Q: What does rev-vdW-DF2 on r2SCAN+rVV10 geometries give for 1H-MoS2 monolayer (free-standing) with two nearest-possible S vacancies on opposite faces, plus one Si atom (remark: r2SCAN+rVV10 missed the one such barrier measured; bonds of the sheet break open; only between two bound sites, not for getting free; assumes that the spin changes freely; partly strain, at r2SCAN+rVV10's lattice constant)?
A: The permeation barrier across the sheet relative to the landing site is 2.75 eV.

Q: What does RPBE on r2SCAN+rVV10 geometries give for one K atom on unsupported 1T-PtSe2 monolayer with one missing Pt atom (remark: not checked against measurements)?
A: The top-to-bottom penetration barrier (E_b) from the as-landed adsorbed state is 1.11 eV and the activation energy for passing through the sheet from below, starting from the landing site is 1.25 eV.

Q: What does RPBE-D3(0) on r2SCAN+rVV10 geometries give for one N atom on free-standing monolayer h-BN with a single B vacancy whose 3 rim atoms are replaced by O (remark: r2SCAN+rVV10 missed the one such barrier measured; a trap on the path costs more to leave; the highest hop lies on one face, not in the crossing; the atom probably desorbs more easily than it passes; the top is a crossing of two spin states, not a saddle; changing places with one of the sheet's atoms may be far easier; partly strain, at r2SCAN+rVV10's lattice constant)?
A: The permeation barrier across the sheet relative to the landing site is 0.72 eV.

Task: estimate the rev-vdW-DF2 on r2SCAN+rVV10 geometries result for one O atom on free-standing monolayer 1H-MoS2 with two S vacancies, one in each face and as close as they can be (remark: r2SCAN+rVV10 missed the one such barrier measured; bonds of the sheet break open; only between two bound sites, not for getting free; assumes that the spin changes freely; leaving the opening costs more; partly strain, at r2SCAN+rVV10's lattice constant).
Answer: permeation barrier across the sheet relative to the landing site 1.37 eV

Q: What does rev-vdW-DF2 on r2SCAN+rVV10 geometries give for one Re atom on free-standing monolayer GaS with one S vacancy in the upper face (remark: not checked against measurements; the top is a crossing of two electronic states; a trap on the path costs more to leave; from below, a trap on the path costs more to leave; the highest hop lies on one face, not in the crossing; leaving the opening costs more)?
A: The top-to-bottom penetration barrier (E_b) from the as-landed adsorbed state is 3.08 eV and the activation energy for passing through the sheet from below, starting from the landing site is 0.23 eV.

Task: estimate the HSE06+rVV10 on r2SCAN+rVV10 geometries result for single Cd atom on free-standing monolayer 1H-WS2 with a V_WS3 vacancy complex (one W and three neighbouring S, cut from the upper face) (remark: not checked against measurements; leaving the opening costs more).
Answer: top-to-bottom penetration barrier (E_b) from the as-landed adsorbed state 0.47 eV and activation energy for passing through the sheet from below, starting from the landing site 0.48 eV

Q: What does RPBE on r2SCAN+rVV10 geometries give for one Na atom on free-standing monolayer 1H-MoS2 with two S vacancies, one in each face and as close as they can be, at 4% biaxial tension (remark: not checked against measurements; the highest hop lies on one face, not in the crossing)?
A: The through-sheet diffusion barrier from where the atom lands is 3.35 eV.

Q: What does HSE06+rVV10 on r2SCAN+rVV10 geometries give for a single Pt adatom on free-standing pristine monolayer 1H-MoS2 under 6% biaxial tensile strain (remark: not checked against measurements; assumes that the spin changes freely)?
A: The through-sheet diffusion barrier from where the atom lands is 0.78 eV.

Task: estimate the r2SCAN+rVV10 result for one Bi atom on suspended single-layer 1H-WS2 with one O substituting for S on the upper side (remark: not checked against measurements; assumes that the spin changes freely).
Answer: top-to-bottom penetration barrier (E_b) from the as-landed adsorbed state 8.89 eV and activation energy for passing through the sheet from below, starting from the landing site 8.77 eV

Q: What does rev-vdW-DF2 on r2SCAN+rVV10 geometries give for one H atom on free-standing monolayer h-BN with a six-atom hole (one ring) whose 6 rim atoms each carry one H (remark: r2SCAN+rVV10 missed the one such barrier measured; a lower path may be missing; changing places with one of the sheet's atoms may be far easier; changing places with one of the sheet's atoms is probably far easier; partly strain, at r2SCAN+rVV10's lattice constant)?
A: The permeation barrier across the sheet relative to the landing site is 0.70 eV, the transition-state energy for permeation relative to the free atom is 0.06 eV, the transition-state energy for crossing the sheet vs. ½ H2 is 2.48 eV and the relative energy of the penetration transition state, pristine-sheet adatom reference is 0.13 eV.

Q: What does r2SCAN+rVV10 give for Nb/InSe monolayer with one upper-face Se monovacancy (one Nb atom, no substrate) (remark: not checked against measurements; a trap on the path costs more to leave; from below, a trap on the path costs more to leave; the highest hop lies on one face, not in the crossing; assumes that the spin changes freely)?
A: The top-to-bottom penetration barrier (E_b) from the as-landed adsorbed state is 1.57 eV and the activation energy for passing through the sheet from below, starting from the landing site is 0.63 eV.

Task: estimate the rev-vdW-DF2 on r2SCAN+rVV10 geometries result for 1H-WSe2 monolayer (free-standing) with two nearest-possible Se vacancies on opposite faces, plus one O atom (remark: r2SCAN+rVV10 missed the one such barrier measured; bonds of the sheet break open; only between two bound sites, not for getting free; assumes that the spin changes freely; leaving the opening costs more; partly strain, at r2SCAN+rVV10's lattice constant).
Answer: permeation barrier across the sheet relative to the landing site 1.74 eV

Q: What does r2SCAN+rVV10 give for one vanadium atom on an unsupported 1H-WSe2 monolayer with two neighbouring columns of selenium removed (remark: not checked against measurements; leaving the opening costs more)?
A: The through-sheet diffusion barrier from where the atom lands is 1.08 eV.

Task: estimate the RPBE on r2SCAN+rVV10 geometries result for one molybdenum atom on an unsupported 1H-MoS2 monolayer with two neighbouring columns of sulfur removed (remark: not checked against measurements; a trap on the path costs more to leave; leaving the opening costs more).
Answer: through-sheet diffusion barrier from where the atom lands 1.59 eV

Q: What does RPBE on r2SCAN+rVV10 geometries give for one Zr atom on free-standing monolayer 1T-HfSe2 with one Se vacancy in the upper face (remark: not checked against measurements; may not be converged; a trap on the path costs more to leave; from below, a trap on the path costs more to leave; assumes that the spin changes freely)?
A: The top-to-bottom penetration barrier (E_b) from the as-landed adsorbed state is 1.56 eV and the activation energy for passing through the sheet from below, starting from the landing site is 1.74 eV.

Task: estimate the rev-vdW-DF2 on r2SCAN+rVV10 geometries result for Ga/InSe monolayer with one upper-face Se monovacancy (one Ga atom, no substrate) (remark: not checked against measurements; a trap on the path costs more to leave).
Answer: top-to-bottom penetration barrier (E_b) from the as-landed adsorbed state 1.47 eV and activation energy for passing through the sheet from below, starting from the landing site 1.58 eV

Q: What does rev-vdW-DF2 on r2SCAN+rVV10 geometries give for a single Na adatom on free-standing pristine monolayer 1H-WSe2 under 6% biaxial tensile strain (remark: not checked against measurements)?
A: The through-sheet diffusion barrier from where the atom lands is 3.11 eV.

Q: What does r2SCAN+rVV10 on rev-vdW-DF2 geometries give for lone hafnium atom on a free-standing one-layer 1H-NbS2 membrane with one vacant S column (two S atoms missing) (remark: not checked against measurements; noisy, as this method makes the sheet falsely magnetic)?
A: The through-sheet diffusion barrier from where the atom lands is 1.74 eV.

Task: estimate the rev-vdW-DF2 on r2SCAN+rVV10 geometries result for B/1H-MoS2 (one B atom, pristine free-standing monolayer) (remark: r2SCAN+rVV10 missed the one such barrier measured; the top may be in a higher spin state; only between two bound sites, not for getting free; the top is a crossing of two spin states, not a saddle; partly strain, at r2SCAN+rVV10's lattice constant).
Answer: permeation barrier across the sheet relative to the landing site 0.72 eV

Task: estimate the r2SCAN+rVV10 result for single Si atom on free-standing h-BN (monolayer), four-atom vacancy of one N and its three neighbours, 6 rim–H terminations (remark: r2SCAN+rVV10 missed the one such barrier measured; the atom probably desorbs more easily than it passes; assumes that the spin changes freely).
Answer: permeation barrier across the sheet relative to the landing site 1.28 eV

Task: estimate the HSE06+rVV10 on r2SCAN+rVV10 geometries result for single Pb atom on suspended single-layer 1H-MoTe2 with one V_Te in the top face (remark: not checked against measurements; assumes that the spin changes freely).
Answer: top-to-bottom penetration barrier (E_b) from the as-landed adsorbed state 4.81 eV and activation energy for passing through the sheet from below, starting from the landing site 2.30 eV

Q: What does r2SCAN+rVV10 give for a lone Cl atom on free-standing 2D h-BN with a 6-atom ring vacancy, the pore rim of 6 atoms each carrying one H (remark: r2SCAN+rVV10 missed the one such barrier measured)?
A: The permeation barrier across the sheet relative to the landing site is 0.73 eV, the transition-state energy for permeation relative to the free atom is -0.03 eV, the transition-state energy for crossing the sheet vs. ½ Cl2 is 1.26 eV and the relative energy of the penetration transition state, pristine-sheet adatom reference is 0.61 eV.

Q: What does RPBE-D3(0) on r2SCAN+rVV10 geometries give for one F atom on free-standing graphene with a 21.8° tilt boundary of pentagons and heptagons (remark: r2SCAN+rVV10 missed the one such barrier measured; bonds of the sheet break open; the atom probably desorbs more easily than it passes; partly strain, at r2SCAN+rVV10's lattice constant)?
A: The permeation barrier across the sheet relative to the landing site is 5.25 eV.

Q: What does rev-vdW-DF2 on r2SCAN+rVV10 geometries give for one Zr atom on suspended single-layer 1H-MoTe2 with one O substituting for Te on the upper side (remark: not checked against measurements; a trap on the path costs more to leave; from below, a trap on the path costs more to leave; assumes that the spin changes freely)?
A: The top-to-bottom penetration barrier (E_b) from the as-landed adsorbed state is 2.13 eV and the activation energy for passing through the sheet from below, starting from the landing site is 0.08 eV.

Q: What does r2SCAN+rVV10 give for one Nb atom on suspended single-layer 1T-SnS2 with a closest-spaced pair of V_S, one per face (remark: not checked against measurements; a trap on the path costs more to leave)?
A: The through-sheet diffusion barrier from where the atom lands is 1.64 eV.

Q: What does RPBE on r2SCAN+rVV10 geometries give for lone strontium atom on a free-standing one-layer 1H-MoSe2 membrane with one vacant Se column (two Se atoms missing) (remark: not checked against measurements; assumes that the spin changes freely)?
A: The through-sheet diffusion barrier from where the atom lands is 4.67 eV.

Task: estimate the rev-vdW-DF2 on r2SCAN+rVV10 geometries result for a single F atom on free-standing single-layer 1H-MoS2 with a monovacancy in the upper S plane (remark: r2SCAN+rVV10 missed the one such barrier measured; bonds of the sheet break open; the atom probably desorbs more easily than it passes; partly strain, at r2SCAN+rVV10's lattice constant).
Answer: barrier for passage through the layer for an atom arriving from above, measured from where it lands 5.70 eV and bottom-to-top penetration barrier from the landing site 3.39 eV

Q: What does RPBE on r2SCAN+rVV10 geometries give for single Ca atom on freestanding monolayer 1H-MoSe2 with one Mo and its six coordinating Se atoms removed (remark: not checked against measurements; the empty opening is metastable; assumes that the spin changes freely; leaving the opening costs more)?
A: The through-sheet diffusion barrier from where the atom lands is 0.25 eV.

Task: estimate the r2SCAN+rVV10 result for one Si atom on free-standing graphene with a single C vacancy whose 3 rim atoms are replaced by N (remark: r2SCAN+rVV10 missed the one such barrier measured; only between two bound sites, not for getting free; leaving the opening costs more).
Answer: permeation barrier across the sheet relative to the landing site 3.18 eV

Q: What does HSE06+rVV10 on r2SCAN+rVV10 geometries give for single Cu atom on unsupported 1H-phase WSe2 monolayer with one W atom removed (remark: not checked against measurements; assumes that the spin changes freely; leaving the opening costs more)?
A: The top-to-bottom penetration barrier (E_b) from the as-landed adsorbed state is 0.04 eV and the activation energy for passing through the sheet from below, starting from the landing site is 0.04 eV.

Task: estimate the HSE06+rVV10 on r2SCAN+rVV10 geometries result for Pb single atom on free-standing 1H-phase MoS2 monolayer with one Re dopant occupying one Mo site (remark: not checked against measurements; assumes that the spin changes freely).
Answer: through-sheet diffusion barrier from where the atom lands 5.44 eV

Task: estimate the rev-vdW-DF2 on r2SCAN+rVV10 geometries result for single Cd atom on freestanding h-BN monolayer with a 21.8° tilt grain boundary of pentagon-heptagon (5-7) pairs containing N-N bonds (remark: not checked against measurements).
Answer: top-to-bottom penetration barrier (E_b) from the as-landed adsorbed state 5.40 eV and activation energy for passing through the sheet from below, starting from the landing site 5.35 eV